Computed values

interstitial H near the interface of pseudomorphic Si on Si0.75Ge0.25(001), 4.1 Å on the Si side of interface 1, coordinated by 2 Si at charge +1 and by 1 Si at charge -1 | HISS (remark: one site in one model; the same calculation in HSE06 missed its lab check) | E(+1/-1) − E_V, with E_V of Si0.75Ge0.25: 0.83 eV